Calculated properties

At the ωB97X-D3(BJ) level, the gas-phase oxidative addition Cu(hfac) + CH3OH → CuH(CH3O)(hfac) (hfac: hexafluoroacetylacetonate) shows an activation entropy ΔS‡ at 298 K and 1 bar for the singlet pathway from isolated reactants of -168.0 J/(mol K) and a zero-point energy correction to the activation enthalpy from separated reactants (singlet pathway) of -4.1 kJ mol⁻¹.
According to ωB97X-D3(BJ), the exchange reaction PtF6(g) + TiCl4(g) → PtClF5(g) + TiCl3F(g) has a ΔS_act at 298 K and 1 bar (triplet PES, separated reactants as reference) of -143.3 J/(mol K) and a zero-point component of ΔH‡ for the S = 1 pathway vs. separated reactants of -0.2 kJ mol⁻¹.
At the ωB97X-D3(BJ) (ωB97X-V for some structures) level, the gas-phase reaction MoO2(acac)2 + cyclo[NHSiH2NHSiH2] → MoO2(cyclo[NSiH2NHSiH2])(acac) + Hacac (second reactant: a molecular model of a silazane ring of two Si; surface modeled: silicon nitride; Hacac: acetylacetone (enol), acac: acetylacetonate) (remark: a structure keeps a stray imaginary mode) shows an activation entropy ΔS‡ at 298 K and 1 bar for the singlet pathway from isolated reactants of -185.7 J/(mol K) and a zero-point energy correction to the activation enthalpy from separated reactants (singlet pathway) of -7.8 kJ mol⁻¹.
At the ωB97X-D3(BJ) level, the exchange reaction SiF4(g) + AlI3(g) → SiF3I(g) + AlFI2(g) shows an activation entropy ΔS‡ at 298 K and 1 bar for the singlet pathway from isolated reactants of -162.3 J/(mol K) and a zero-point energy correction to the activation enthalpy from separated reactants (singlet pathway) of 1.3 kJ mol⁻¹.
At the ωB97X-D3(BJ) level, the exchange reaction BBr2CH2CH3(g) + Zn(C2H5)2(g) → BBr(CH2CH3)2(g) + Zn(C2H5)Br(g) shows an activation entropy ΔS‡ at 298 K and 1 bar for the singlet pathway from isolated reactants of -197.9 J/(mol K) and a zero-point energy correction to the activation enthalpy from separated reactants (singlet pathway) of 4.1 kJ mol⁻¹.
At the ωB97X-D3(BJ) level, the gas-phase insertion pathway from Sn(CH3)4 + SiCl2 to Sn(SiCl2CH3)(CH3)3 shows an activation entropy ΔS‡ at 298 K and 1 bar for the singlet pathway from isolated reactants of -171.6 J/(mol K) and a zero-point energy correction to the activation enthalpy from separated reactants (singlet pathway) of 4.5 kJ mol⁻¹.
According to ωB97X-D3(BJ), the gas-phase abstraction Cu(Me-amd) + H → Cu(CH3NC(CH3)NCH2) + H2 (Me-amd: N,N'-dimethylacetamidinate) has an entropy of activation at 298 K with respect to the free reactants (doublet channel, 1 bar standard state) of -116.0 J/(mol K) and a vibrational zero-point component of Δ‡H on the doublet PES referenced to the separated reactants of 2.1 kJ mol⁻¹.
At the ωB97X-D3(BJ) level, the gas-phase insertion pathway from VOCl3 + SiF2 to VO(SiClF2)Cl2 shows an activation entropy ΔS‡ at 298 K and 1 bar for the singlet pathway from isolated reactants of -150.3 J/(mol K) and a zero-point energy correction to the activation enthalpy from separated reactants (singlet pathway) of 2.2 kJ mol⁻¹.
According to ωB97X-D3(BJ), the gas-phase reaction WO2Cl2 + CH3CH(CH3)OH → WO2(CH3CH(CH3)O)Cl + HCl has an activation entropy ΔS‡ at 298 K and 1 bar for the singlet pathway from isolated reactants of -179.3 J/(mol K) and a zero-point energy correction to the activation enthalpy from separated reactants (singlet pathway) of -10.0 kJ mol⁻¹.
According to ωB97X-D3(BJ), the gas-phase oxidative addition Rh(C2H4)2(acac) + CH4 → RhH(C2H4)2(acac)(CH3) (acac: acetylacetonate) has an activation entropy ΔS‡ at 298 K and 1 bar for the singlet pathway from isolated reactants of -129.9 J/(mol K) and a zero-point energy correction to the activation enthalpy from separated reactants (singlet pathway) of -1.7 kJ mol⁻¹.
At the ωB97X-D3(BJ) level, the gas-phase oxygen atom transfer (OAT) reaction of RuH2(PF3)3 with N2O forming RuH2(O)(PF3)3 and N2 shows an activation entropy ΔS‡ at 298 K and 1 bar for the singlet pathway from isolated reactants of -131.7 J/(mol K) and a zero-point energy correction to the activation enthalpy from separated reactants (singlet pathway) of -8.8 kJ mol⁻¹.
According to ωB97X-D3(BJ), the gas-phase abstraction CrO2Cl2 + CH3 → CrO2Cl + CH3Cl has an entropy of activation at 298 K with respect to the free reactants (doublet channel, 1 bar standard state) of -110.8 J/(mol K) and a vibrational zero-point component of Δ‡H on the doublet PES referenced to the separated reactants of 5.6 kJ mol⁻¹.